AlSi5Mo2Ru4 in I4/mmm / HSE06 / formation energy -0.6 eV/atom
KRbI2BrCl in P1 / r2SCAN / formation energy -1.5 eV/atom
Sr6Te4SSe in C2/m, monoclinic / HSE06 / formation energy -2.0 eV/atom
Cs4CuAu2Ag in Pmm2, orthorhombic / r2SCAN / formation energy -0.1 eV/atom
Ra2MgF6 in I4/mmm, tetragonal / r2SCAN / formation energy -4.0 eV/atom
CaIn2Si2 in P-3m1, trigonal / OFR2 / formation energy -0.2 eV/atom
Mg2Cd3SeTe4 in R3m, rhombohedral / r2SCAN / formation energy -0.8 eV/atom
BeHg3TeS3 in R3m, rhombohedral / PET-OMat-S (machine-learned potential) / formation energy -0.3 eV/atom
CdBi2Te2Se2 in C2, monoclinic / r2SCAN / formation energy -0.3 eV/atom
CaBeZn2O4 in I-42m / WC (remark: doubtful: it includes the strain energy of another functional's geometry) / formation energy -2.1 eV/atom
B2ClBr5 in Pm / r²SCAN+D3(BJ) / formation energy -0.8 eV/atom
MnNiCu2 in I4/mmm, tetragonal / LDA (remark: doubtful: it includes the strain energy of another functional's geometry) / formation energy 0.1 eV/atom
Ru2GeSi in Fm-3m / SCAN+rVV10 / formation energy -0.5 eV/atom
MgZn4Se4Te in Imm2, orthorhombic / r2SCAN / formation energy -0.9 eV/atom
V3Rh5 in Amm2 / PET-MAD-S 1.6 (machine-learned potential) / formation energy -0.4 eV/atom
Sn2TiS3Se3 in P3m1, trigonal / LDA / formation energy -0.7 eV/atom